Relaxed structures from a DFT study of the reaction Ge-S + H2 → Ge-H + H-S of one molecule with one Ge-S bond in amorphous GeS2

They can include metastable forms, forms that only their symmetry keeps from distorting, and reference structures, such as a clean host or a free molecule. Many lattices were held, and may come from another functional. Learned potentials proposed many of the starting structures, and made any amorphous part.

A cell of the film after the reaction (34 Ge, 2 H and 68 S atoms), relaxed in r2SCAN+rVV10:
104
Lattice="13.929 0.1517 0.3745 0.147 13.489 0.2666 0.3714 0.2651 14.7419" pbc="T T T"
S 8.231 0.418 0.359
Ge 8.772 6.262 0.481
Ge 6.285 1.288 0.735
S 1.34 10.829 0.908
S 12.027 2.134 0.993
S 3.082 2.818 0.998
S 10.054 7.775 1.513
S 4.696 5.814 1.723
Ge 2.657 6.717 1.816
S 13.159 8.386 2.16
S 8.333 4.976 2.264
S 1.068 0.709 2.62
Ge 0.898 9.457 2.604
S 1.292 5.208 2.722
Ge 12.799 1.051 2.801
S 11.807 12.632 2.815
S 5.975 1.857 2.872
S 11.874 5.021 2.878
Ge 10.002 6.202 3.101
S 2.8 8.444 3.219
S 7.229 8.853 3.344
Ge 13.379 6.55 3.391
S 10.7 9.786 4.22
S 4.913 11.718 4.167
S 8.191 12.453 4.221
S 6.032 7.542 4.381
Ge 6.224 13.519 4.372
S 3.122 2.995 4.453
S 0.405 10.618 4.47
Ge 1.419 1.585 4.649
Ge 6.882 10.694 4.558
Ge 12.206 11.373 4.604
S 12.029 1.803 4.78
S 9.606 6.716 5.233
S 13.538 2.987 5.495
S 13.295 7.196 5.523
Ge 11.29 8.142 5.583
S 2.222 13.275 6.048
S 5.852 1.024 6.104
S 5.454 4.707 6.122
Ge 3.414 3.844 6.482
S 11.518 12.359 6.512
Ge 6.253 8.094 6.572
S 7.271 10.051 6.671
S 1.945 5.502 6.803
Ge 3.837 0.51 6.931
S 4.133 8.584 7.145
S 9.606 3.866 7.774
S 11.195 8.608 7.752
S 7.457 6.849 8.011
Ge 11.708 10.75 8.034
S 3.197 2.324 8.096
Ge 3.11 6.891 8.128
Ge 6.075 5.119 8.215
S 4.575 12.166 8.29
S 13.864 10.906 8.737
S 8.398 0.383 8.908
Ge 8.516 2.58 9.244
S 12.065 0.611 9.31
S 12.712 4.4 9.294
S 1.504 7.914 9.306
S 6.432 3.296 9.455
S 4.371 5.696 9.506
Ge 10.546 4.579 9.681
S 10.323 10.97 9.752
Ge 3.18 11.798 9.986
S 1.604 13.396 10.199
S 9.837 6.577 10.339
Ge 13.666 12.407 10.318
H 12.278 1.353 10.442
S 1.712 4.497 10.416
Ge 10.21 13.087 10.437
Ge 2.616 9.429 10.526
S 4.607 8.607 10.973
S 9.741 2.995 11.052
Ge 13.506 4.603 11.379
H 12.989 11.942 11.608
S 7.512 10.069 11.655
S 4.469 12.263 11.776
S 3.767 2.192 12.11
S 13.068 6.617 12.217
Ge 5.362 10.274 12.23
S 12.803 2.68 12.341
Ge 10.845 6.748 12.334
Ge 2.696 4.128 12.365
S 1.4 9.924 12.369
S 10.403 13.195 12.57
S 4.294 5.563 12.918
S 10.658 8.878 12.932
Ge 8.527 9.347 13.526
Ge 8.124 12.831 13.495
S 10.207 5.195 13.796
S 1.087 4.361 13.918
S 1.381 0.567 14.052
Ge 3.446 1.486 14.186
Ge 14.03 2.536 14.231
S 7.431 7.509 14.208
Ge 2.648 9.631 14.222
S 6.776 3.534 14.408
S 4.869 9.947 14.379
S 2.149 7.51 14.587
Ge 4.853 4.544 14.839
S 8.646 10.993 14.938
S 5.197 13.568 15.046

A cell of the film with the gas or its products, at a minimum along the reaction's path (34 Ge, 2 H and 68 S atoms), relaxed in r2SCAN+rVV10:
104
Lattice="14.2272 -0.506 -0.2694 -0.4962 14.2241 -0.0402 -0.2698 -0.0432 13.937" pbc="T T T"
Ge 10.012 1.599 0.177
Ge 12.837 3.306 0.2
Ge 2.538 8.987 0.175
Ge 6.955 1.552 0.291
S 8.632 10.214 0.709
S 13.647 1.297 0.778
S 4.837 1.667 0.859
S -0.037 5.496 1.098
S 8.749 6.463 1.11
S 11.899 8.724 1.235
S 10.981 3.375 1.403
Ge 11.092 6.232 1.522
S 5.808 8.207 1.509
S 5.542 11.961 1.615
S 8.382 1.191 1.863
Ge 8.037 8.363 1.88
S 5.469 5.047 2.027
S -0.214 12.246 2.084
S 2.722 9.527 2.363
Ge 4.921 9.975 2.455
Ge 4.624 3.083 2.583
S 2.421 2.718 2.709
Ge 12.661 10.29 2.747
S 2.185 6.323 3.623
S 10.801 11.062 3.676
Ge 1.294 11.471 3.703
S 11.472 6.397 3.835
Ge 5.997 12.332 3.75
S 12.085 0.297 3.943
S 13.691 3.558 3.897
S 8.16 12.727 3.933
Ge 6.287 4.984 4.122
S 8.378 8.614 4.06
Ge 1.687 4.218 4.174
S 8.479 4.808 4.373
S -0.182 9.758 4.361
S 4.721 13.979 4.482
S 5.62 2.905 4.563
S 5.378 10.356 4.593
Ge 9.509 6.781 4.681
Ge 11.514 12.62 5.091
Ge 13.156 1.825 5.197
S 5.493 6.628 5.408
Ge 3.3 6.254 5.551
S 8.38 1.317 6.032
S 13.471 12.065 6.018
Ge 8.221 13.331 6.065
S 2.627 4.221 6.205
S 0.778 1.478 6.408
S 11.548 2.542 6.555
Ge 4.886 13.513 6.651
S 9.561 7.529 6.823
S 2.561 7.902 6.875
S 3.005 12.372 6.898
S 10.17 12.698 6.901
S 13.111 5.986 6.981
S 6.66 12.275 7.247
S -0.119 0.018 7.527
S 7.142 4.092 7.552
Ge 7.292 1.897 7.868
Ge 12.479 4.044 7.908
S 5.215 1.058 8.008
Ge 11.272 6.741 8.007
S 5.793 8.555 8.21
Ge 3.861 7.586 8.649
S 10.782 4.838 9.116
S 3.976 5.402 9.067
S 0.845 11.114 9.084
Ge 2.733 12.296 9.093
S -0.144 3.399 9.229
S 12.055 8.392 9.345
Ge 6.086 4.761 9.401
S 8.647 9.543 9.433
S 8.582 1.418 9.657
S 2.661 0.03 10.024
Ge 6.983 8.205 10.051
S 4.651 11.651 10.067
S 2.696 8.464 10.336
S 7.59 6.076 10.409
S 5.37 3.047 10.665
Ge 10.392 8.98 10.704
S 0.338 11.261 11.065
S 13.477 -0.048 11.171
Ge 4.164 9.836 11.246
Ge 7.162 1.893 11.281
Ge -0.251 4.122 11.311
S 0.046 6.31 11.258
Ge 0.628 13.46 11.389
S 6.035 8.885 11.942
S 11.983 3.223 11.987
S 10.974 10.7 12.041
S 9.813 7.56 12.33
S 1.425 3.204 12.448
S 6.553 0.11 12.456
H 5.24 5.747 12.813
H 5.919 5.487 12.978
S 7.919 3.11 13.051
Ge 0.336 1.367 13.173
S 3.334 10.633 13.153
Ge 0.566 6.676 13.368
S 1.302 13.951 13.469
S 0.119 8.853 13.624
Ge 10.153 9.367 13.637
S 2.779 6.808 13.772

A cell of the film with the gas or its products, at a minimum along the reaction's path (34 Ge, 2 H and 68 S atoms), relaxed in r2SCAN+rVV10:
104
Lattice="14.2272 -0.506 -0.2694 -0.4962 14.2241 -0.0402 -0.2698 -0.0432 13.937" pbc="T T T"
Ge 10.238 9.501 -0.156
Ge 9.884 1.609 0.096
Ge 12.758 3.294 0.065
Ge 2.465 9.007 0.159
Ge 6.843 1.48 0.378
S 13.533 1.289 0.707
S 8.572 10.439 0.946
S 4.737 1.59 0.978
S -0.131 5.483 0.995
S 8.616 6.56 1.084
S 10.874 3.439 1.211
S 11.832 8.806 1.269
Ge 11.003 6.323 1.411
S 5.697 8.289 1.503
S 5.448 12.04 1.614
S 8.359 1.227 1.885
Ge 7.915 8.46 1.896
S 5.446 5.047 1.976
S 2.608 9.625 2.33
S -0.403 12.333 2.283
Ge 4.806 10.056 2.445
S 2.313 2.831 2.636
Ge 4.522 3.132 2.588
Ge 12.525 10.282 2.877
S 2.02 6.422 3.637
S 11.391 6.337 3.712
Ge 5.911 12.406 3.749
S 13.567 3.506 3.764
Ge 1.145 11.505 3.818
S 12.023 0.203 3.872
S 10.67 10.96 3.894
S 8.068 12.838 3.975
Ge 1.547 4.296 4.119
Ge 6.196 5.038 4.105
S 8.235 8.566 4.089
S 8.368 4.8 4.45
S -0.267 9.735 4.431
S 5.108 -0.174 4.492
S 5.464 2.994 4.593
Ge 9.461 6.76 4.605
S 5.297 10.424 4.581
Ge 13.134 1.746 5.065
Ge 11.394 12.624 5.163
S 5.354 6.694 5.348
Ge 3.169 6.297 5.548
S 8.254 1.481 6.114
S 13.331 12.059 6.128
Ge 8.1 13.483 6.094
S 0.786 1.401 6.227
S 2.454 4.264 6.163
S 11.581 2.428 6.488
Ge 4.75 13.596 6.62
S 9.7 7.547 6.698
S 13.204 5.881 6.781
S 2.888 12.425 6.866
S 2.535 7.925 6.961
S 10.047 12.868 6.955
S 6.536 12.4 7.251
S -0.126 0.081 7.503
Ge 12.554 3.97 7.753
Ge 11.405 6.69 7.841
S 5.011 1.163 7.933
Ge 7.106 1.965 7.943
S 7.008 4.198 7.895
S 5.835 8.184 8.371
Ge 3.787 7.436 8.734
S 10.866 4.794 8.932
S -0.067 3.356 9.124
S 3.661 5.237 9.071
S 12.164 8.395 9.143
S 0.83 11.011 9.054
Ge 2.672 12.259 9.063
S 8.767 8.701 9.532
S 8.307 1.28 9.721
Ge 5.713 4.604 9.673
S 4.622 11.581 9.935
S 2.602 -0.048 10.068
Ge 6.851 7.937 10.332
S 2.767 8.365 10.483
Ge 10.618 8.479 10.747
S 5.02 2.795 10.785
S 0.263 11.166 11.02
S 13.393 -0.126 11.111
Ge -0.226 4.053 11.214
S 6.732 5.881 11.199
S 0.131 6.237 11.176
Ge 4.167 9.876 11.272
Ge 6.895 1.742 11.353
Ge 0.533 13.363 11.376
S 11.985 3.143 11.831
S 10.876 6.554 11.83
S 6.169 9.246 11.992
S 10.9 10.362 11.975
H 9.604 6.434 12.264
S 1.391 3.093 12.401
S 6.422 -0.031 12.595
S 7.687 3.041 13.046
Ge 0.234 1.294 13.123
S 3.24 10.68 13.131
Ge 0.559 6.648 13.306
H 9.378 8.138 13.315
S 1.148 13.844 13.477
S 0.052 8.809 13.568
S 2.752 6.827 13.803

A cell of the film after the reaction (34 Ge, 2 H and 68 S atoms), relaxed in r2SCAN+rVV10:
104
Lattice="14.2272 -0.506 -0.2694 -0.4962 14.2241 -0.0402 -0.2698 -0.0432 13.937" pbc="T T T"
Ge 12.787 3.287 0.05
Ge 9.929 1.596 0.056
Ge 2.502 8.985 0.17
Ge 6.896 1.422 0.429
S 13.577 1.288 0.698
S 8.517 10.434 0.902
S -0.116 5.484 0.983
S 4.806 1.539 1.08
S 8.603 6.552 1.071
S 11.776 8.822 1.112
S 10.901 3.418 1.188
Ge 11.002 6.335 1.334
S 5.673 8.28 1.51
S 5.434 12.042 1.63
S 8.464 1.179 1.881
Ge 7.893 8.454 1.869
S 5.556 5.022 2.011
S -0.437 12.327 2.18
S 2.603 9.63 2.33
Ge 4.798 10.055 2.457
S 2.381 2.854 2.631
Ge 4.597 3.13 2.642
Ge 12.463 10.284 2.747
S 11.416 6.367 3.623
S 13.601 3.505 3.738
S 2.044 6.432 3.657
S 12.02 0.228 3.838
S 10.622 11.007 3.766
Ge 1.06 11.515 3.77
Ge 5.885 12.413 3.765
S 8.036 12.861 3.99
Ge 1.58 4.299 4.113
S 8.206 8.574 4.06
Ge 6.256 5.055 4.159
S -0.349 9.72 4.309
S 5.089 -0.164 4.516
S 8.421 4.858 4.596
Ge 9.517 6.827 4.566
S 5.286 10.425 4.593
S 5.518 3.014 4.659
Ge 13.147 1.753 5.042
Ge 11.378 12.62 5.086
S 5.363 6.71 5.369
Ge 3.184 6.289 5.571
S 13.325 12.024 6.027
Ge 8.095 13.494 6.109
S 0.791 1.375 6.191
S 8.267 1.498 6.18
S 2.471 4.247 6.163
S 11.593 2.455 6.456
S 10.004 7.811 6.529
Ge 4.741 13.588 6.639
S 13.304 5.874 6.775
S 2.897 12.386 6.867
S 10.063 12.85 6.908
S 2.547 7.894 7.01
S 6.538 12.408 7.271
S -0.116 0.025 7.436
Ge 12.562 3.994 7.733
Ge 11.504 6.755 7.774
S 4.984 1.159 7.941
Ge 7.083 1.951 7.998
S 6.983 4.186 8.036
S 5.839 8.061 8.425
S 10.845 4.883 8.837
Ge 3.778 7.354 8.782
S -0.102 3.329 9.113
S 3.583 5.157 9.109
S 12.195 8.447 9.124
S 0.836 10.965 9.08
Ge 2.674 12.219 9.062
S 8.812 8.162 9.474
S 8.263 1.21 9.763
Ge 5.616 4.527 9.777
S 4.635 11.558 9.926
S 2.597 -0.077 10.036
Ge 6.833 7.804 10.398
S 2.824 8.322 10.547
Ge 10.64 8.407 10.716
S 4.955 2.687 10.852
S 13.419 -0.153 11.125
S 0.306 11.137 11.055
Ge -0.198 4.046 11.197
S 0.207 6.221 11.157
Ge 4.231 9.854 11.281
Ge 6.86 1.677 11.4
S 6.495 5.824 11.367
Ge 0.56 13.34 11.383
S 12.016 3.143 11.815
S 10.698 10.37 11.829
S 11.108 6.601 11.93
S 6.286 9.292 11.947
H 9.825 6.305 12.219
S 1.422 3.083 12.375
S 6.434 -0.096 12.657
Ge 0.277 1.287 13.116
S 7.674 2.997 13.067
S 3.304 10.647 13.144
H 9.247 8.119 13.204
Ge 0.603 6.628 13.298
S 1.21 13.851 13.466
S 0.092 8.788 13.565
Ge 9.852 9.438 13.667
S 2.785 6.799 13.838

A cell of the film with the gas or its products, at a minimum along the reaction's path (34 Ge, 2 H and 68 S atoms), relaxed in r2SCAN+rVV10:
104
Lattice="14.2272 -0.506 -0.2694 -0.4962 14.2241 -0.0402 -0.2698 -0.0432 13.937" pbc="T T T"
Ge 9.989 1.533 0.181
Ge 12.824 3.224 0.229
Ge 2.544 8.857 0.207
Ge 6.946 1.399 0.41
S 8.559 10.103 0.653
S 13.64 1.218 0.803
S 4.85 1.496 1.039
S -0.047 5.41 1.119
S 8.665 6.329 1.078
S 11.84 8.648 1.13
Ge 11.041 6.106 1.314
S 10.965 3.293 1.431
S 5.753 8.106 1.526
S 5.485 11.873 1.648
Ge 7.988 8.25 1.826
S 8.441 1.08 1.925
S -0.262 12.155 2.004
S 5.568 4.922 2.088
S 2.69 9.417 2.39
Ge 4.884 9.878 2.482
Ge 12.586 10.209 2.65
Ge 4.663 2.995 2.692
S 2.454 2.644 2.753
S 11.509 6.239 3.597
S 10.725 11.021 3.553
S 2.179 6.235 3.662
Ge 1.204 11.397 3.663
Ge 5.938 12.245 3.782
S 12.028 0.219 3.928
S 13.685 3.454 3.877
S 8.354 8.515 3.996
S 8.093 12.665 3.975
Ge 1.676 4.13 4.203
Ge 6.333 4.93 4.213
S -0.281 9.687 4.297
S 4.666 13.882 4.549
S 8.52 4.81 4.629
Ge 9.639 6.773 4.566
S 5.358 10.254 4.617
S 5.652 2.854 4.676
Ge 11.446 12.515 5.032
Ge 13.12 1.735 5.18
S 5.455 6.563 5.465
Ge 3.268 6.162 5.603
S 13.41 11.949 5.947
Ge 8.156 13.213 6.118
S 8.318 1.205 6.179
S 2.588 4.124 6.243
S 0.722 1.367 6.409
S 10.229 7.919 6.439
S 11.495 2.51 6.485
Ge 4.809 13.334 6.7
S 2.502 7.797 6.933
S 2.928 12.181 6.902
S 10.131 12.552 6.874
S 13.305 5.861 7.02
S 13.542 13.601 7.174
S 6.607 12.123 7.289
H 7.873 6.808 7.46
S 6.921 3.906 7.706
H 8.031 6.136 7.741
Ge 12.419 3.993 7.863
Ge 11.462 6.793 7.885
Ge 7.155 1.719 7.99
S 5.096 0.848 8.087
S 5.659 8.4 8.32
Ge 3.733 7.427 8.745
S 10.666 4.939 8.893
S 13.873 2.722 8.994
S 3.762 5.23 9.127
S 0.746 10.969 9.141
Ge 2.617 12.173 9.093
S 8.639 9.097 9.25
S 12.132 8.369 9.369
Ge 5.847 4.564 9.556
S 8.444 1.277 9.779
S 2.522 -0.073 9.966
Ge 6.896 8.022 10.125
S 4.541 11.597 10.092
S 2.651 8.353 10.455
Ge 10.353 8.819 10.633
S 7.202 5.877 10.747
S 5.169 2.834 10.811
S 0.311 11.15 11.138
S 13.402 -0.169 11.233
Ge -0.323 4.03 11.314
S 0.034 6.207 11.257
Ge 4.136 9.769 11.277
Ge 7.017 1.744 11.397
Ge 0.565 13.359 11.406
S 10.795 10.611 11.925
S 11.926 3.173 12.029
S 6.093 8.987 11.959
S 9.761 7.43 12.281
S 1.37 3.109 12.422
S 6.495 -0.053 12.589
S 7.803 2.994 13.129
Ge 0.308 1.277 13.187
S 3.314 10.532 13.202
Ge 0.58 6.553 13.374
S 1.308 13.888 13.453
S 0.127 8.723 13.648
Ge 10.07 9.271 13.555
S 2.794 6.677 13.782

A cell of the film with the gas or its products, at a minimum along the reaction's path (34 Ge, 2 H and 68 S atoms), relaxed in r2SCAN+rVV10:
104
Lattice="14.2272 -0.506 -0.2694 -0.4962 14.2241 -0.0402 -0.2698 -0.0432 13.937" pbc="T T T"
Ge 2.472 8.882 0.137
Ge 10.014 1.488 0.228
Ge 12.896 3.165 0.323
Ge 6.941 1.483 0.361
S 8.451 10.226 0.544
S 13.761 1.186 0.932
S 4.834 1.667 0.934
S 8.596 6.432 0.932
S 11.737 8.74 0.988
S -0.085 5.446 1.183
Ge 10.97 6.182 1.178
S 10.986 3.27 1.437
S 5.658 8.195 1.398
S 5.381 11.944 1.574
Ge 7.892 8.345 1.681
S 8.379 1.2 1.932
S -0.333 12.192 1.925
S 5.509 5.055 2.062
S 2.608 9.453 2.319
Ge 4.794 9.942 2.402
Ge 4.654 3.099 2.645
Ge 12.502 10.25 2.555
S 2.455 2.678 2.743
S 11.435 6.361 3.452
S 10.645 11.066 3.463
Ge 1.119 11.405 3.583
S 2.119 6.244 3.674
Ge 5.84 12.308 3.709
S 8.225 8.622 3.844
S 12.023 0.218 3.896
S 8.002 12.698 3.901
S 13.65 3.465 3.965
Ge 1.65 4.132 4.213
Ge 6.315 5.032 4.168
S -0.374 9.686 4.173
Ge 9.578 6.945 4.432
S 5.249 10.319 4.542
S 4.575 13.963 4.45
S 5.698 2.93 4.599
S 8.503 4.962 4.584
Ge 11.377 12.512 4.986
Ge 13.131 1.68 5.198
S 5.407 6.619 5.451
Ge 3.233 6.159 5.599
S 13.321 11.889 5.907
Ge 8.071 13.258 6.041
S 8.262 1.254 6.094
S 2.62 4.096 6.221
S 10.225 8.201 6.194
S 0.739 1.268 6.371
S 11.505 2.254 6.595
Ge 4.706 13.447 6.608
S 2.829 12.294 6.838
S 10.031 12.555 6.806
S 2.396 7.732 6.954
S 13.525 13.528 7.144
S 12.775 5.727 7.223
S 6.486 12.214 7.21
S 7.039 3.982 7.738
Ge 11.026 6.986 7.849
S 4.989 1.011 7.931
Ge 7.097 1.763 7.906
Ge 12.29 3.721 8.065
S 5.606 8.364 8.246
H 9.941 6.184 8.563
Ge 3.685 7.405 8.729
Ge 2.56 12.225 9.035
S 3.775 5.216 9.141
S 8.53 9.217 9.146
S 0.695 11.013 9.096
S -0.127 3.262 9.258
S 11.99 8.469 9.264
S 10.547 3.753 9.434
Ge 5.881 4.6 9.551
S 8.284 1.027 9.664
S 2.489 -0.035 9.954
S 4.487 11.6 9.999
Ge 6.848 8.076 10.057
H 11.022 4.781 10.167
S 2.588 8.357 10.413
Ge 10.255 8.997 10.532
S 7.249 5.949 10.688
S 5.199 2.862 10.794
S 0.278 11.172 11.098
Ge 4.063 9.793 11.212
S 13.435 -0.14 11.338
Ge 7.005 1.68 11.336
S -0.062 6.143 11.3
Ge -0.244 3.935 11.362
Ge 0.577 13.371 11.425
S 10.679 10.783 11.834
S 6.021 9.013 11.892
S 12.035 2.992 12.123
S 9.66 7.59 12.163
S 1.46 3.095 12.51
S 6.445 -0.045 12.606
S 7.902 2.951 13.006
S 3.24 10.559 13.134
Ge 0.393 1.257 13.284
Ge 0.513 6.549 13.395
Ge 9.965 9.418 13.449
S 1.387 13.845 13.465
S 0.05 8.723 13.608
S 2.734 6.7 13.748

A cell of the film after the reaction (34 Ge, 2 H and 68 S atoms), relaxed in r2SCAN+rVV10:
104
Lattice="14.2272 -0.506 -0.2694 -0.4962 14.2241 -0.0402 -0.2698 -0.0432 13.937" pbc="T T T"
Ge 2.467 8.906 0.116
Ge 9.988 1.5 0.176
Ge 12.837 3.223 0.218
Ge 6.907 1.438 0.32
S 8.521 10.13 0.63
S 13.653 1.213 0.79
S 4.792 1.565 0.886
S 8.729 6.401 1.03
S -0.046 5.43 1.078
S 11.84 8.695 1.159
S 10.95 3.292 1.376
Ge 11.062 6.195 1.514
S 5.713 8.115 1.452
S 5.452 11.867 1.559
Ge 7.947 8.275 1.798
S 8.36 1.155 1.879
S 5.432 4.971 1.978
S -0.31 12.208 2.047
S 2.632 9.445 2.304
Ge 4.831 9.883 2.405
Ge 4.576 3.02 2.566
S 2.376 2.657 2.669
Ge 12.571 10.238 2.7
S 2.151 6.26 3.6
S 10.698 10.971 3.636
Ge 1.209 11.412 3.642
Ge 5.878 12.256 3.697
S 12.075 0.174 3.82
S 13.655 3.491 3.845
S 11.411 6.407 3.831
S 8.038 12.664 3.899
S 8.27 8.561 3.965
Ge 1.65 4.156 4.133
Ge 6.242 4.931 4.081
S -0.263 9.699 4.299
S 8.43 4.768 4.355
S 4.588 13.908 4.398
S 5.577 2.854 4.537
S 5.265 10.281 4.546
Ge 9.427 6.765 4.641
Ge 11.41 12.546 5.03
Ge 13.163 1.698 5.073
S 5.437 6.558 5.385
Ge 3.25 6.167 5.537
S 8.242 1.282 6.04
S 13.342 11.96 5.993
Ge 8.083 13.293 6.02
S 2.581 4.125 6.164
S 0.764 1.333 6.308
S 11.51 2.316 6.402
Ge 4.714 13.444 6.567
S 9.333 7.557 6.747
S 2.859 12.264 6.826
S 10.049 12.668 6.834
S 2.47 7.78 6.878
S 13.536 13.654 7.149
S 6.506 12.243 7.196
S 12.677 5.811 7.295
S 7.021 4 7.674
S 4.958 1.031 7.848
Ge 7.064 1.787 7.844
Ge 12.223 3.732 7.956
Ge 10.95 6.934 8.15
S 5.696 8.367 8.235
Ge 3.739 7.454 8.672
Ge 2.612 12.215 9.026
S 3.807 5.268 9.108
S 0.727 11.032 9.052
S -0.217 3.274 9.175
S 10.42 3.685 9.24
S 11.932 8.705 9.161
H 10.503 2.341 9.276
H 10.271 6.17 9.291
S 8.508 9.406 9.402
Ge 5.907 4.631 9.508
S 8.195 0.98 9.62
S 2.554 -0.046 9.955
S 4.54 11.571 9.984
Ge 6.862 8.079 10.102
S 2.579 8.396 10.322
S 7.348 5.941 10.619
S 5.171 2.891 10.726
Ge 10.326 9.062 10.655
S 0.254 11.187 11.04
S 13.402 -0.131 11.19
S -0.033 6.2 11.198
Ge 4.049 9.787 11.204
Ge 6.94 1.673 11.297
Ge -0.317 4.004 11.264
Ge 0.555 13.383 11.355
S 5.918 8.87 11.948
S 11.948 3.144 12.021
S 10.802 10.772 12.034
S 9.858 7.544 12.23
S 1.382 3.115 12.393
S 6.4 -0.07 12.548
S 7.838 2.935 12.974
S 3.222 10.587 13.108
Ge 0.307 1.286 13.163
Ge 0.525 6.574 13.304
S 1.28 13.87 13.419
S 0.054 8.744 13.55
Ge 10.073 9.336 13.585
S 2.742 6.735 13.69

A cell of the film after the gas was taken out (34 Ge and 68 S atoms), relaxed in r2SCAN+rVV10:
102
Lattice="14.2272 -0.506 -0.2694 -0.4962 14.2241 -0.0402 -0.2698 -0.0432 13.937" pbc="T T T"
Ge 9.97 1.503 0.161
Ge 12.812 3.194 0.205
Ge 2.527 8.876 0.181
Ge 6.911 1.433 0.308
S 8.614 10.089 0.742
S 13.608 1.18 0.79
S 4.796 1.527 0.896
S -0.048 5.379 1.093
S 8.729 6.346 1.152
S 11.886 8.608 1.264
S 10.95 3.265 1.399
S 5.781 8.099 1.543
Ge 11.073 6.123 1.569
S 5.514 11.851 1.633
S 8.359 1.071 1.86
Ge 8.01 8.245 1.917
S 5.445 4.928 1.994
S -0.27 12.148 2.096
S 2.693 9.422 2.371
Ge 4.892 9.87 2.484
Ge 4.575 2.981 2.584
S 2.372 2.628 2.708
Ge 12.614 10.191 2.772
S 2.138 6.232 3.619
S 10.75 10.965 3.696
Ge 1.249 11.381 3.705
Ge 5.953 12.243 3.769
S 12.043 0.204 3.938
S 13.648 3.464 3.896
S 11.437 6.283 3.883
S 8.112 12.654 3.96
Ge 6.241 4.897 4.102
S 8.345 8.498 4.096
Ge 1.643 4.129 4.176
S 8.426 4.696 4.398
S -0.221 9.676 4.392
S 4.674 13.899 4.48
S 5.558 2.831 4.57
S 5.339 10.269 4.621
Ge 9.469 6.66 4.716
Ge 11.461 12.535 5.098
Ge 13.116 1.729 5.194
S 5.446 6.554 5.373
Ge 3.257 6.171 5.545
S 13.413 11.976 6.032
S 8.324 1.266 6.05
Ge 8.167 13.277 6.085
S 2.581 4.14 6.207
S 0.741 1.379 6.4
S 11.509 2.434 6.558
Ge 4.829 13.453 6.654
S 9.514 7.394 6.861
S 2.531 7.824 6.872
S 2.945 12.315 6.891
S 10.119 12.64 6.913
S 13.08 5.865 7.006
S 13.571 13.651 7.223
S 6.603 12.224 7.269
S 7.07 4.045 7.598
Ge 7.222 1.846 7.879
Ge 12.441 3.922 7.925
S 5.141 1.007 7.997
Ge 11.24 6.617 8.032
S 5.768 8.404 8.236
Ge 3.807 7.483 8.659
S 10.746 4.714 9.137
S 3.879 5.295 9.06
S 0.796 11.017 9.074
Ge 2.677 12.211 9.084
S -0.183 3.267 9.235
S 12.027 8.26 9.375
S 8.623 9.371 9.449
Ge 5.984 4.665 9.45
S 8.496 1.34 9.67
S 2.604 -0.068 10.038
S 4.599 11.559 10.043
Ge 6.929 8.088 10.101
S 2.658 8.375 10.349
S 7.409 5.951 10.596
S 5.27 2.945 10.702
Ge 10.362 8.833 10.737
S 0.305 11.14 11.06
S 13.428 -0.176 11.193
Ge 4.116 9.764 11.249
Ge 7.076 1.8 11.299
Ge -0.272 3.993 11.317
S 0.053 6.177 11.254
Ge 0.582 13.338 11.401
S 11.959 3.114 11.993
S 6.004 8.866 11.966
S 10.937 10.561 12.065
S 9.784 7.418 12.369
S 6.485 0.005 12.463
S 1.399 3.063 12.452
S 7.845 3.009 13.069
Ge 0.298 1.239 13.189
S 3.287 10.549 13.162
Ge 0.575 6.55 13.364
S 1.259 13.817 13.481
S 0.108 8.72 13.633
Ge 10.128 9.231 13.668
S 2.792 6.703 13.756

A cell of the film with the gas or its products, at a minimum along the reaction's path (34 Ge, 2 H and 68 S atoms), relaxed in r2SCAN+rVV10:
104
Lattice="14.9965 0.2922 0.1177 0.3114 13.8391 -0.1146 0.1406 -0.1104 13.7035" pbc="T T T"
S 11.958 0.307 0.325
S 3.33 3.62 0.517
Ge 11.652 5.263 0.456
S 12.549 10.376 0.607
Ge 1.678 1.642 0.673
S 1.535 10.002 0.723
S 6.198 5.544 0.866
S 8.578 1.91 1.016
S 9.634 5.519 1.308
S 3.102 13.831 1.32
Ge 14.949 4.864 1.544
Ge 12.376 12.369 1.525
Ge 10.407 0.899 1.813
S 15.023 2.685 2.041
Ge 4.826 4.309 2.108
S 4.93 8.871 2.12
S 12.984 5.563 2.242
Ge 9.325 3.568 2.318
S 1.51 5.638 2.619
Ge 5.984 6.974 2.607
S 14.339 12.597 2.586
S 10.513 12.739 2.696
S 6.007 12.266 2.809
S 5.175 2.248 2.868
S 8.324 9.317 2.932
S 14.26 8.778 2.971
S 11.095 2.535 3.173
Ge 6.284 10.14 3.36
S 7.865 7.484 3.739
S 4.599 5.695 3.827
S 7.998 4.307 3.934
Ge 14.275 10.817 3.929
Ge 0.4 6.979 4.027
Ge 6.696 2.599 4.47
S 7.837 0.703 4.664
S 12.318 10.954 4.947
Ge 6.53 13.026 4.857
S 1.009 11.073 5.054
S 12.201 7.051 5.289
S 2.074 7.639 5.338
S 14.009 6.191 5.578
S 5.933 10.002 5.573
S 4.656 13.672 5.884
S 7.441 11.334 5.995
Ge 12.388 9.108 6.198
S 1.322 1.331 6.349
S 5.903 3.329 6.427
Ge 1.051 9.309 6.394
S 12.875 2.598 6.748
S 9.46 3.061 6.663
S 10.323 9.55 6.91
S 2.837 4.499 7.314
S 14.134 9.156 7.624
Ge 7.55 2.584 7.735
S 9.177 6.286 7.724
S 2.552 10.138 7.785
Ge 14.556 1.605 7.859
Ge 11.073 2.369 8.021
Ge 2.25 2.465 8.036
Ge 5.407 13.862 7.995
H 9.521 11.669 8.057
S 14.41 13.298 8.164
S 7.283 0.447 8.269
S 10.486 0.335 8.602
Ge 9.791 8.246 8.608
H 9.08 11.92 8.603
S 4.616 7.217 8.971
S 3.868 1.492 9.245
Ge 3.061 5.631 9.215
S 5.372 11.952 9.159
Ge 2.879 8.58 9.34
S 0.454 2.543 9.364
Ge 9.187 5.024 9.546
S 1.311 6.989 9.544
S 7.919 9.02 9.505
Ge 12.647 13.517 9.569
S 7.44 3.661 9.686
S 11.196 3.933 9.705
S 11.56 7.969 9.907
S 12.337 11.475 10.271
Ge 14.733 11.18 10.364
S 12.943 1.379 10.934
S 3.358 4.157 10.871
S 3.039 9.968 11.071
S 8.616 12.403 11.124
Ge 6.354 12.431 11.179
Ge 8.253 10.214 11.376
S 8.926 5.924 11.566
Ge 10.904 2.307 11.684
Ge 10.494 7.496 11.791
S 14.856 8.878 12.037
S 6.179 10.388 12.149
S 1.749 1.275 12.257
S 5.27 0.302 12.37
S 14.991 12.491 12.364
Ge 2.025 8.708 12.587
Ge 3.404 13.146 12.646
Ge 2.581 5.072 12.76
S 9.61 9.251 12.837
S 0.387 4.86 12.922
S 3.496 7.069 13.033
S 12.451 3.363 13.128
S 12.219 7.052 13.086
Ge 14.737 10.648 13.486
